Computed values

compound & space group & theory & mean force constant of Li by r2SCAN [N/m] & root-mean-square displacement of Li along one axis at 298 K by r2SCAN [Å] \\
\hline
CrF6LiTl2 & R-3m, #166 & harmonic phonons (r2SCAN, with PBEsol+U's Born charges) & 37 & 0.149 \\